{"compound": "cubic AuAgIn", "space_group": "F-43m", "method": "r2SCAN", "computed E_gap [eV]": 0.00}
{"compound": "monoclinic In2ZrF6", "space_group": "C2/m", "system": "-2% [100] uniaxial strain", "method": "HISS", "computed E_gap [eV]": 3.55}
{"compound": "orthorhombic NbMo2In9", "space_group": "Fmmm", "method": "HSE12s", "computed E_gap [eV]": 0.00}
{"compound": "rhombohedral BaTiO3 (barium metatitanate)", "space_group": "R-3", "system": "lattice parameters set to BaZrO3 values", "method": "PBEsol", "computed E_gap [eV]": 3.34, "experiment": "unstrained BaTiO3 (perovskite, P4mm): band gap = 3.3 eV (approximate)"}